DFT results

compound & system & functional & remark & result \\
\hline
an isolated pair of neutral Sc and Ga atoms & lowest electronic state found, relative to the separate atoms & scalar-relativistic r²SCAN & not checked against measurements & energy relative to the separated atoms at R = 0.5 Å 1164.9 eV; energy relative to the separated atoms at R = 0.6 Å 621.2 eV; energy relative to the separated atoms at R = 0.7 Å 361.9 eV; energy relative to the separated atoms at R = 0.8 Å 225.9 eV; energy relative to the separated atoms at R = 0.9 Å 146.4 eV; energy relative to the separated atoms at R = 1 Å 95.94 eV \\
an isolated pair of neutral Li and Y atoms & lowest electronic state found, relative to the separate atoms & scalar-relativistic LDA & not checked against measurements & energy relative to the separated atoms at R = 2.4 Å -0.578 eV \\
an isolated pair of neutral P and Lu atoms & lowest electronic state found, relative to the separate atoms & scalar-relativistic MP2 & not checked against measurements & energy relative to the separated atoms at R = 1.8 Å 0.681 eV; energy relative to the separated atoms at R = 2 Å -2.212 eV; energy relative to the separated atoms at R = 2.2 Å -3.157 eV \\
Mg–Cu pair (neutral atoms, isolated) & lowest electronic state found, relative to the separate atoms & scalar-relativistic r²SCAN & not checked against measurements & energy relative to the separated atoms at R = 1.6 Å 3.278 eV; energy relative to the separated atoms at R = 1.8 Å 0.672 eV; energy relative to the separated atoms at R = 2 Å -0.571 eV; energy relative to the separated atoms at R = 2.2 Å -1.093 eV \\